First-principles data

Calculations on F$_{2}$ adsorbed on GaN(0001) with OH on 3/4 of the top Ga atoms and H$_{2}$O on the remaining 1/4 (coverage 0.95 per nm², reacted: split into 2 × F (on Ga), 1 F-F bond opened) with rev-vdW-DF2//r2SCAN+rVV10 (remark: not checked against measurements; the slab has an unscreened polarization field; the surface is metastable, as it has a lower form; other products may be lower) yield a reaction energy for chemisorption from the gas, with reaction at the surface (negative = exothermic) of -2.66 eV.